Calculated properties

1. Ni4Mg3O8 (C2/m, No. 12): r2SCAN+U volumetric mass density 5.02 g/cc, energy relative to the most stable decomposition products -7 meV atom⁻¹
2. Cs2Te (cesium telluride) (Pbcm, No. 57): r2SCAN E_f -1.20 eV atom⁻¹; vs measured: Cs2Te (Pnma): formation enthalpy -361.42 kJ/mol (solution calorimetry)
3. BaK2Po2 (C2/m, No. 12): r2SCAN E_f -1.35 eV atom⁻¹
4. Rb2TlInH4 (Amm2): r2SCAN V/N 24.0 Å^3/atom
5. NiHf2O5 (I4/m): PBE volumetric mass density 9.52 g/cc, energy relative to the most stable decomposition products 164 meV atom⁻¹, atomization energy per atom 6.79 eV atom⁻¹
6. CuMg (Pm-3m, No. 221): r2SCAN volumetric mass density 4.81 g/cc, atomization energy per atom 2.86 eV atom⁻¹, DOS(EF) 0.28 per eV per atom
7. Al3Th (P63/mmc, No. 194): r2SCAN volumetric mass density 6.13 g/cc, energy relative to the most stable decomposition products -35 meV atom⁻¹, atomization energy per atom 4.61 eV atom⁻¹, DOS(EF) 0.55 per eV per atom; vs measured: density 6.14 g/cm³ (hexagonal, powder, experimental density; X-ray density is identical)
8. LiN (P4/mmm): r2SCAN volumetric mass density 1.64 g/cc, energy relative to the most stable decomposition products 44 meV atom⁻¹, atomization energy per atom 3.51 eV atom⁻¹, DOS(EF) 0.19 per eV per atom
9. TaMnBr6 (Pnnm, No. 58): r2SCAN+U+rVV10 (remark: the magnetic order is undecided) largest local moment 4.45 μ_B, magnetic polarization J 0.20 T, ferromagnetic stabilization energy relative to the lowest competing magnetic order 0.3 meV per magnetic atom
10. Ni2PbF6 (P-31m, No. 162): r2SCAN+U (remark: the magnetic order is undecided) largest local moment 1.75 μ_B, magnetic polarization J 0.00 T, ferromagnetic stabilization energy relative to the lowest competing magnetic order -0.4 meV per magnetic atom
11. KWSbO6 (P-1): r2SCAN net magnetic moment μ 0.00 μB per atom
12. KPbCl3 (Pm-3m): HSE06 calculated lowest direct bandgap 2.66 eV, bandgap calculated with spin–orbit coupling (SOC) 1.34 eV
13. Tm2O2Se (P-3m1): r2SCAN volumetric mass density 9.10 g/cc, energy relative to the most stable decomposition products -80 meV atom⁻¹
14. Ni2Th (P6/mmm, No. 191): r2SCAN volumetric mass density 10.68 g/cc, atomization energy per atom 5.45 eV atom⁻¹, DOS(EF) 1.08 per eV per atom
15. GaNaTe2 (I-42d, No. 122): PBE E_f -0.59 eV atom⁻¹
16. Ta2O3Cl4 (C2/m, No. 12): r2SCAN+D4 volumetric mass density 4.74 g/cc